Calculated properties

ordered In<sub>0.5</sub>Ga<sub>0.5</sub>S, atomically thin sheet, lattice parameters set to InGaSe<sub>2</sub> values
functional: DFT-PBE
mean distance to the nearest neighbour: 2.510 Å
height between the outermost atoms: 4.771 Å
mean distance from the S site to its 3 nearest neighbours: 2.510 Å

ZrGeO4 (R-3m)
functional: DFT-PBEsol
mean electron effective mass: 0.80 m_e

BaSr2MgGe2O8 (P-3m1)
functional: DFT-r2SCAN
volume: 13.9 Å³/atom

ordered Sn<sub>0.25</sub>Si<sub>0.25</sub>Ge<sub>0.5</sub> (Cm), +2% isotropic strain within the (001) plane
functional: GFN1-xTB (tight binding)
volume: 25.7 Å³/atom